Compound & Space group & Case & Theory & Remark & Result \\
\hline
Sn$_2$AgPd$_2$ & P-3m1, #164 & - & r2SCAN meta-GGA & without LO-TO splitting & highest-frequency Γ mode without LO–TO splitting 179 cm-1 \\
osmium tetraphosphide & C222$_1$, #20 & - & LAK & - & E$_{form}$ -0.36 eV/atom \\
Y2LuInO & P4/mmm & - & r2SCAN meta-GGA & - & N(E) within ~0.2 eV of E$_F$ 0.618 states/eV per atom; unscreened plasma energy averaged over polarisation directions 3.917 eV; intraband plasma energy for polarisation parallel to the basal plane 4.025 eV; c-axis Drude plasma frequency 3.691 eV; direction-averaged resistivity scaling figure of merit (ρ$_{0λ}$) 14.35 10⁻¹⁶ Ω m²; product of resistivity and electron mean free path in the ab plane 13.69 10⁻¹⁶ Ω m² \\
Al$_4$NbZr & F-43m, #216 & - & DFT (PBEsol) & without LO-TO splitting & highest-frequency Γ mode without LO–TO splitting 524 cm-1 \\
Ag$_2$LiSbS$_4$ & I-4, #82 & ε_[110] = +0.5%, uniaxial & SOGGA11 & - & calculated lowest direct bandgap 1.292 eV \\
K2GeBr4 & C2/m & on the lattice of K2SnBr4 & HSE06 hybrid DFT & - & min. optical phonon freq. at Γ (imag. as negative) -85.17 cm-1 \\
Mg2CdZn2Se5 & I-4m2 & - & r2SCAN meta-GGA & - & hole effective mass m$_h$* harmonically averaged over directions 0.449 m_e \\
AlInCu$_2$Se$_4$ & I-4, #82 & +1.5% (001) biaxial strain & r2SCAN meta-GGA & - & volume 23.3 Å^3/atom \\
In$_2$MgSiN$_4$ & I-42m, #121 & - & r²SCAN+D3(BJ)-ATM & - & ε(0) 10.1 \\
In$_3$Zn$_3$Co$_3$ZrHf$_2$ & Imm2, #44 & - & r²SCAN+rVV10 & - & ΔE$_{mix}$ vs. F-43m ZrCoZnIn and F-43m HfCoZnIn -0.330 meV per atom \\
PdPtTi$_2$Si$_2$ & Pmn2$_1$, #31 & - & HSE06 hybrid DFT & - & calculated energy band gap 0.00 eV \\
Ta$_2$ZrC$_2$ & Immm, #71 & - & SCAN+rVV10 & - & N(E) within ~0.2 eV of E$_F$ 0.294 states/eV per atom \\
Al$_3$GaIn$_2$P$_6$ & P-4m2, #115 & - & DFT (PBEsol) & - & hole effective mass m$_h$* harmonically averaged over directions 0.263 m_e; VRH shear modulus G 41.05 GPa; Young's modulus E in the Hill approximation 105.1 GPa; elastic stiffness c11 143.4 GPa; elastic stiffness c12 35.09 GPa \\
Sc2HfTe4 & Cmmm & - & SevenNet-0 (machine-learned potential) & without LO-TO splitting & highest-frequency Γ mode without LO–TO splitting 202 cm-1 \\
MgZn2F6 & P-31m & - & PBEsol+U & - & calculated lowest direct bandgap 5.288 eV \\
Fe$_2$LaSi$_2$ & I4/mmm, #139 & - & HSE06 hybrid DFT & - & N(E) within ~0.2 eV of E$_F$ 0.278 states/eV per atom \\